First-principles data

PBEsol on HSE06 geometries gives a nearest-neighbor Sn(Si)–Zn(Si) pair in silicon (charge -1, spin 1/2, about C3v symmetry, nucleus: Si with 1 Zn at 2.33 Å and 3 Si at 2.33 to 2.35 Å, 3.83 Å from the atom with the most spin, mean of 3 alike) a Voronoi spin population of the atom of 0.030 electrons.